First-principles data

According to MACE-MPA-0 (machine-learned potential), Ag2TeO4 in Fddd (remark: doubtful: it relaxed to a cell whose proportions differ from the given one's by over 8%) has a volume of 17 Å³/atom.
According to HISS+SOC, Pb3GeO8 in R-3 has a volume of 11 Å³/atom.
According to r²SCAN, SbInTe2 in R-3m has a volume of 32 Å³/atom.
According to PBEsol, Ba3SrMg2P4 in Cm has a volume of 29 Å³/atom.
At the PBEsol level, AlRuPdIn in F-43m shows a volume of 15 Å³/atom.
At the r2SCAN50+SOC level, HgZn3SSe3 in Cm shows a volume of 23 Å³/atom.
According to SevenNet-0 (machine-learned potential), ScCd2BiO6 in R3 has a volume of 14 Å³/atom.
According to r²SCAN, Nb2TaTiSi2 in Immm has a volume of 16 Å³/atom.